| compound | symmetry | case | functional | mean distance from Ti to its 10 nearest neighbours [Å] |
|---|---|---|---|---|
| ordered Zr₀.₅Ti₀.₅PtSi₂ | Amm2 | 1 + 1 superlattice | r2SCAN | 2.892 |